crystal & space group & method & result \\
\hline
GdO2 & C2/m & r²SCAN & avg. spin mag. moment per Gd (own + induced) 7 μB \\
Nb5Rh6Au & No. 71 & r²SCAN & interband contribution to ε_2 at 3 eV 24; interband contribution to ε_2 at 5 eV 11 \\
Ba2Pd6CuGe & No. 12 & r²SCAN & atomic volume 21 Å^3/atom \\
Y2CoZn2 & No. 12 & r²SCAN & maximum ρλ over the transport axes 44.7 ×10⁻¹⁶ Ω m² \\
Ba2Zn3Sn4Ge & No. 115 & r²SCAN & atomic volume 26 Å^3/atom \\
NiRh2Pd & P4/mmm & r²SCAN & relative change in magnetic moment per unit volumetric strain, (dM/M)/(dV/V) 1.89; bulk modulus −V(∂P/∂V) 215 GPa \\
C21H14F2OS & No. 4 & r2SCAN+rVV10 & electron effective mass m* 3.00 m0 \\
YPd4In8 & I4/mmm & r²SCAN & real part of the dielectric constant at a wavelength of 633 nm -5.4; imaginary permittivity ε″ at 633 nm 23 \\
Zr6PtO & No. 2 & r²SCAN & density of states at the Fermi energy 0.90 per eV per atom \\
MgNiB4 & No. 65 & r²SCAN & single-crystal elastic constant C44 91.5 GPa; single-crystal elastic constant C55 70.8 GPa; single-crystal elastic constant C66 138 GPa \\
BaPbSi2O6 & No. 63 & r²SCAN & principal component of the electric field gradient at the silicon site -3.04 ×10²¹ V/m²; electric field gradient asymmetry η at the silicon nucleus 0.85 \\
Ti6FeNi & No. 139 & r²SCAN & titanium 3d occupation number per atom 3.0; normalized first moment of the occupied Ti 3d projected density of states about E_F -1.38 eV; iron 3d occupation number per atom 7.0; normalized first moment of the occupied Fe 3d projected density of states about E_F -1.82 eV; nickel 3d occupation number per atom 8.8; normalized first moment of the occupied Ni 3d projected density of states about E_F -2.75 eV \\
HfNb(PO4)3 & R3c & r²SCAN & ΔE(VB1–VB2) 0.00 eV \\
Sr3Rh2Ga9 & No. 71 & r²SCAN & shear modulus 38.5 GPa; Young's modulus (Y) 93.4 GPa; Poisson's ratio 0.21; ρ 6.41 g cm⁻³; bulk modulus −V(∂P/∂V) 46.5 GPa; universal anisotropy index (5G_V/G_R + K_V/K_R − 6) 1.3 \\
C4H8N10O6 & No. 14 & r2SCAN+rVV10 & E_f -0.3 eV/atom \\
RhPt3Cu2 & No. 123 & r²SCAN & D(E_F) with spin-orbit interaction 0.89 per eV per atom; E_coh (SOC) 4.85 eV/atom \\